Calculations on the (100) surface of Sb1 Sc1 Y1 [P4/nmm] (thickness t = 6.4 Å) with r²SCAN+SOC yield a DOS within ~0.2 eV of E$_F$ of 1.269 states/eV per atom. Calculations on a neutral Te vacancy defect (next to 3 Pb and 3 Sr) in Pb2 Sr1 Te3 [P$\bar{3}$m1] (24-atom simulation cell, with respect to the elemental phases) with r²SCAN+rVV10 yield a defect formation enthalpy ΔH$_f$ of 3.28 eV. Calculations on RbKSe5 [Cm] with PET-OMat-S (machine-learned potential) yield a volume of 31.6 Å3/atom. Calculations on the (110) surface of Ba4P2O [Cmce] (16.2 Å film) with hybrid DFT (HSE06) yield a computed lowest direct bandgap of 1.546 eV. With MS-B86bl, we obtain for neutral Au on the Ca site in Au1 Ca2 Ga4 Pd3 [P$\bar{4}$m2] (30-atom simulation cell, with respect to the elemental phases) (remark: doubtful: it includes the strain energy of another functional's geometry) a defect formation enthalpy ΔH$_f$ of 2.51 eV. Calculations on Al1 Pd1 Pt2 [P4/mmm] with DFT (r2SCAN) yield an incompressibility of 226 GPa. Calculations on Br6 Mg1 Sc2 [C2/m] with DFT (r2SCAN) (remark: doubtful: it includes the strain energy of another functional's geometry) yield a ΔH$_f$ of -1.85 eV/atom. With DFT (LDA), we obtain for the (101) surface of CaTaGe [P4/nmm] (3.6 Å film) a DOS within ~0.2 eV of E$_F$ of 0.976 states/eV per atom. With DFT (PBEsol), we obtain for Ir1 Rh5 V2 [Amm2] a volume of 13.3 Å3/atom. With DFT (LDA), we obtain for the (010) surface of Ag2In2GeO6 [C2/m] (9.5 Å film) an electron affinity of 4.70 eV. With DFT (r2SCAN), we obtain for the (100) surface of stannite-type Cu$_2$HgSiTe$_4$ (thickness t = 9.1 Å) (remark: doubtful: it includes the strain energy of another functional's geometry) a γ$_{surf}$ of 0.51 J m-2. Calculations on Cu2 Ni5 [C2/m] with v2-sregTM yield a DOS within ~0.4 eV of E$_F$ of 1.120 states/eV per atom, a spin polarisation near the Fermi level of -59.67 % and a maximum site-projected spin moment of 0.609 Bohr magnetons. Calculations on the (110) surface of Pd1 Ti5 [P4/mmm] (thickness t = 8.2 Å) with MS1 (remark: doubtful: it includes the strain energy of another functional's geometry) yield a γ$_{surf}$ of 1.85 J m-2. Calculations on HfTi2Te3 [P-62c] with PET-OMat-S (machine-learned potential) yield a volume of 22.3 Å3/atom. Calculations on Bi1 C1 Ge1 Sc4 [P2$_1$/m] with HISS yield a DOS within ~0.4 eV of E$_F$ of 0.511 states/eV per atom. With HSE12s, we obtain for the (010) surface of As5 Ga4 In1 [Cm] (thickness t = 8.1 Å) a VBM depth below vacuum of 5.46 eV. Calculations on the (10$\bar{1}$1) surface of Pd2 Pt1 Te6 [R$\bar{3}$] (thickness t = 11.3 Å) with HISS yield a computed bandgap energy of 0.00 eV. Calculations on BaTiPN [P4/nmm] with DFT (r2SCAN) yield a DOS within ~0.4 eV of E$_F$ of 0.128 states/eV per atom and a mixing enthalpy with respect to P4/nmm BaTiN$_2$ and P4/nmm BaTiP$_2$ of 141.4 meV atom⁻¹. Calculations on the (100) surface of PtPd3 [I4/mmm] (7.8 Å film) with mBEEF yield an electron work function of 5.28 eV. With r²SCAN+rVV10, we obtain for the (001) surface of Ge1 Te4 Y5 [I4/m] (thickness t = 12.0 Å) a γ$_{surf}$ of 0.63 J m-2. Calculations on Al1 Co1 Ti2 [R3m] with DFT (LDA) yield a magnetic moment per atom of 0.00 μB per atom. With PET-OMat-S (machine-learned potential), we obtain for PtNi3Cu2Al4 [P3m1] a c$_{44}$ of 40.21 GPa, a Voigt-Reuss-Hill Poisson ratio ν$_{VRH}$ of 0.354, a v$_L$ (polycrystal) of 5.248 km/s, a polycrystalline shear wave velocity of 2.494 km/s and a θ$_D$ from the mean sound velocity of 346.5 K. With DFT (PBEsol), we obtain for ScAsO3 [R3m] a hole conductivity effective mass (directional harmonic mean) of 1.806 m0, a VRH shear modulus G of 30.89 GPa, a modulus of elasticity (Hill average) of 83.16 GPa, a c$_{11}$ of 181.1 GPa, a c$_{12}$ of 105.2 GPa and a c$_{13}$ of 54.78 GPa. Calculations on a neutral As vacancy (site 4 of 6) in NbMo3As6 [Cm] (30-atom cell, from the pure elements) with PET-OMat-S (machine-learned potential) yield a defect formation enthalpy ΔH$_f$ of 2.61 eV.